How well do first-principles methods describe Na2Ni3(PO4)2(OH)2 (C2/m)?

### Néel temperature
| source | value | notes |
|---|---|---|
| r²SCAN+U | 20 K | calculated |
| lab | 33.4 K | - |